DFT results

With B2GP-PLYP-D3(BJ)//ωB97X-D3(BJ), we obtain for the H-loss channel forming B(PH<sub>3</sub>)⁻ in DEA to gaseous BH(PH<sub>3</sub>) (remark: not checked against measurements) a thermochemical threshold at 0 K of 3.22 eV.
With r2SCAN, we obtain for an O atom (bonded to 2 In and 2 Zn at 1.90 to 2.19 Å) in amorphous oxide with a metal composition of In:Ga:Zn = 5:1:3 (defect-free, melt-quenched sample 1) (remark: such values missed their lab check; a learned potential made the glass) a ¹⁷O QCC (C_Q) of 1.39 MHz and an electric field gradient asymmetry parameter of 0.81.